{"formula": "CdZn2SSe2", "sg": "I-4m2", "case": "neutral interstitial H atom (H_i), 30-atom cell, from the pure elements", "xc": "r2SCAN meta-GGA", "defect formation energy [eV]": 2.11}
{"formula": "Ca2Pd3AuSi4", "sg": "P-4m2", "case": "neutral Ca vacancy, 40-atom cell, from the pure elements", "xc": "r2SCAN+SOC", "defect formation energy [eV]": 3.73}
{"formula": "Ga3NP2", "sg": "I-4m2", "case": "neutral P vacancy (VP), 30-atom cell, from the pure elements", "xc": "WC", "remark": "doubtful: it includes the strain energy of another functional's geometry", "defect formation energy [eV]": 1.94}
{"formula": "CsPO3", "sg": "Pnma", "case": "neutral Cs vacancy (VCs), 40-atom cell, from the pure elements", "xc": "r2SCAN+D3(BJ)", "remark": "doubtful: the cell isn't fully relaxed", "defect formation energy [eV]": 6.15}
{"formula": "InGaAsSb", "sg": "Pmm2", "case": "neutral As self-interstitial (As_i), 24-atom cell, from the pure elements", "xc": "PET-OMat-S (machine-learned potential)", "defect formation energy [eV]": 2.06}
{"formula": "TiAg2Cu3Al4", "sg": "Cm", "case": "neutral Ag vacancy (VAg) (13-fold site), 30-atom cell, from the pure elements", "xc": "DFT (PBEsol)", "defect formation energy [eV]": 0.58}
{"formula": "Ba2GaSi3", "sg": "Fmmm", "case": "neutral Ga vacancy (VGa), 24-atom cell, from the pure elements", "xc": "DFT (PBEsol)", "defect formation energy [eV]": 0.92}
{"formula": "Pb5S2Se3", "sg": "C2/m", "case": "neutral Pb-on-S antisite defect (PbS), 30-atom cell, from the pure elements", "xc": "HSE06 hybrid DFT", "remark": "doubtful: it includes the strain energy of another functional's geometry", "defect formation energy [eV]": 3.35}
{"formula": "MgCd7Te8", "sg": "Fmm2", "case": "neutral Te vacancy (VTe) (site 4 of 4), 32-atom cell, from the pure elements", "xc": "DFT-LDA", "remark": "doubtful: it includes the strain energy of another functional's geometry", "defect formation energy [eV]": 3.26}
{"formula": "GaAl6As6Sb", "sg": "Cm", "case": "neutral As vacancy (VAs) (site 4 of 6), 42-atom cell, from the pure elements", "xc": "PET-OMat-S+D3(BJ) (machine-learned potential)", "defect formation energy [eV]": 3.31}
{"formula": "Ir3CuAl4", "sg": "P4/mmm", "case": "neutral Ir vacancy (VIr) (site 2 of 2), 32-atom cell, from the pure elements", "xc": "SOGGA", "remark": "doubtful: it includes the strain energy of another functional's geometry", "defect formation energy [eV]": 1.91}
{"formula": "Mg2TiRh4In", "sg": "P4/mmm", "case": "neutral In vacancy (VIn), 32-atom cell, from the pure elements", "xc": "BLYP", "remark": "doubtful: it includes the strain energy of another functional's geometry", "defect formation energy [eV]": 1.94}